First-principles data

CoNbSi [F4̄3m] was studied in r2SCAN, where its mean atomic volume equals 15 Å³/atom.
Within r2SCAN, Bi₂MgO₆ [P3̄1m] is found to have an E_f of -1.3 eV/atom.
Mg3Nb2O8 [C2/m] (-3% uniaxial strain along [100], other dimensions held) was studied in PBEsol, where its onset energy of strong light absorption (abs. coeff. 10/μm) equals 4.845 eV, its reflectance at 589 nm equals 13.20 %, its refractive index at 589 nm equals 2.141, its absorption index k at 589 nm equals 0.000, its refractive index at 193 nm equals 2.254 and its absorption index k at 193 nm equals 1.053.
Within evGW0@r2SCAN, GeCl₃ [R3̄] (at 3 GPa) is found to have a calculated bandgap of 6.8 eV.
In₁₂NiCo [I4/mmm] (-0.75% biaxial strain in the (110) plane) was studied in r2SCAN, where its lattice parameter a equals 6.335 Å, its lattice parameter c equals 16.01 Å, its volumetric mass density equals 7.729 g/cc, its mean nearest-neighbor separation equals 2.824 Å, its smallest first-neighbour distance of indium equals 2.678 Å and its d_max from In to its first coordination shell equals 3.383 Å.
SnAlAuSe₄ [I4̄] was studied in HSE06, where its bulk modulus B_0 equals 33 GPa.
Ni₄Y₃Si₄ [Immm] was studied in MACE-MPA-0 (machine-learned potential), where its E_f equals -0.8 eV/atom.
Within r2SCAN, PdCo₂Si₂ [P4/mbm] (+1.2% biaxial strain in the (100) plane) is found to have a lattice parameter c of 2.657 Å, a volumetric mass density of 7.963 g/cc, a mean nearest-neighbor separation of 2.371 Å, a smallest first-neighbour distance of silicon of 2.338 Å, a d_max from Si to its first coordination shell of 2.822 Å and a strain along the (100) plane normal of -0.999 %.
ZnNiY₂ [P2₁/m] (-0.8% uniaxial strain along [001]) was studied in MACE-MPA-0 (machine-learned potential), where its mean atomic volume equals 22 Å³/atom.
MnHfSb2 [P-3m1] was studied in PBEsol, where its elastic stiffness constant C12 equals 47.23 GPa, its elastic stiffness constant C13 equals 60.66 GPa, its elastic stiffness constant C33 equals 128.5 GPa, its elastic stiffness constant C44 equals 92.95 GPa, its maximum local spin moment equals 3.142 μB and its ν (Hill average) equals 0.239.
Pt₆Eu₂Si [C2/m] was studied in HSE06, where its calculated bandgap equals 0.0 eV.
Si2C3 [Imma] was studied in r2SCAN+D3(BJ), where its lattice parameter a equals 2.495 Å, its unit cell dimension b equals 20.10 Å, its lattice parameter c equals 4.367 Å, its volumetric mass density equals 2.796 g/cc, its mean nearest-neighbor separation equals 1.662 Å and its smallest first-neighbour distance of carbon equals 1.447 Å.
Ni₂Cu₂RhTi [Imm2] was studied in r2SCAN, where its θ_D^el equals 454.0 K.
Mo₂ZrS₈ [C2/m] was studied in rev-vdW-DF2, where its mean atomic volume equals 22 Å³/atom.
Within PET-MAD-S 1.6 (machine-learned potential), Li3PdGa3Sn2 [P-62m] is found to have a mean atomic volume of 18 Å³/atom.
WLi₃O₃H₃ [R3] was studied in PBEsol, where its total (electronic + ionic) dielectric constant equals 10.